Calculated properties

LiMg3Hf4Co6 (Pm, no. 6) / vdW-DF2 (remark: doubtful: the average over energy may be far from the value at the Fermi level itself, and can even change the other way) / average DOS within approximately ±0.4 eV of the Fermi level 0.839 states/eV per atom